Simulation summary

- 4H-carborundum, arsenic on the carbon site, Wyckoff 2b site, 4-fold coordinated by Si, mean neighbour distance 1.88 Å: r²SCAN d_NN(As–Si) at q = +1 2.18 Å, As off-site displacement, q = +1 0.00 Å
- zirconium(IV) silicate in I4_1/amd, arsenic on the oxygen site: r²SCAN d_NN(As–Si) at q = 0 2.11 Å, As off-site displacement, q = 0 0.39 Å, d_NN(As–Si) at q = -1 2.08 Å, As off-site displacement, q = -1 0.67 Å
- alpha-trisilicon tetranitride, arsenic on the nitrogen site, 6c site, 3-fold coordinated by silicon, average site–Si distance 1.73 Å: r²SCAN (remark: this charge state isn't settled) d_NN(As–Si) at q = -4 2.34 Å, As off-site displacement, q = -4 2.03 Å
- beta-moly disilicide in P6_222, interstitial arsenic atom: DD-RSH-CAM d_NN(As–Si) at q = -1 2.12 Å